Calculated properties

- Au3 Nb1 S2 Se1 Te1 (space group Cm): revTPSS (remark: doubtful: it includes the strain energy of another functional's geometry) energy of mixing from Au3NbSe3Te and Au3NbS3Te in the R3m structure -1.106 meV/atom